Calculated properties

InGa3TeSe3 (Cm), sheet, 2 layers; HISS; calculated smallest direct gap 2.017 eV; hole mass (harmonic mean over directions) 0.244 m_e